Pb3Sn3Se2Te4 (space group C2/m), +1.5% biaxial strain in the (010) plane / SevenNet-0 (machine-learned potential) / E(ε) − E(0): 2.938 meV/atom / average in-plane stress (σ_xx + σ_yy)/2 (tensile > 0): 0.934 GPa
Zr3Ti3Te4 (space group Amm2) / DFT-LDA / N(E) within ~0.4 eV of E_F: 0.822 states/eV per atom
Rh7Sn (space group Fm-3m) / PET-MAD-S 1.6 (machine-learned potential) / polycrystalline longitudinal sound velocity: 5.586 km s⁻¹ / aggregate shear-wave velocity V_S: 3.059 km s⁻¹ / elastic Debye temperature θ_D: 418.3 K
Ca4N2HBr (space group R-3m) / r²SCAN+SOC / volume per atom: 18 Å³/atom